Simulation summary

amorphous phase of InGaZnO4, reaction Ga-O + NH3 → Ga-NH2 + H-O of one molecule with one Ga-O bond, at one 1.91 Å bond picked for a low transition state, with the attacked Ga bonded to 5 O, and the leaving O to 2 Ga and 1 In at angles of 104° and 105° to the bond by transition-state theory on r2SCAN+rVV10 (remark: not checked against measurements; a learned potential made the glass; other bonds change too; the search is unsure in glasses with a metal; rough, as the saddle's unstable mode wasn't resolved; no tunnelling or back reaction) → log10 of the rate per bond in s⁻¹ (in equilibrium with the gas at 1 bar, 400 °C) 2.6, log10 of the rate per bond in s⁻¹ (in equilibrium with the gas at 1 bar, 900 °C) 3.6
amorphous phase of TiSi2O6, reaction Ti-O + NH3 → Ti-NH2 + H-O of one molecule with one Ti-O bond, at one 1.79 Å bond picked as typical, with the attacked Ti bonded to 4 O, and the leaving O to 1 Si and 1 Ti at an angle of 129° to the bond by transition-state theory on r2SCAN+rVV10 (remark: not checked against measurements; a learned potential made the glass; other bonds change too; may be several orders of magnitude too high; the search is unsure in glasses with a metal; the attacked bond doesn't fully break; no tunnelling or back reaction) → log10 of the rate per bond in s⁻¹ (in equilibrium with the gas at 1 bar, 25 °C) -21.7